[HSE06] monoclinic Li3Y2TiS6 in C2/m: largest sphere-integrated Ti moment magnitude = 0.81 Bohr magnetons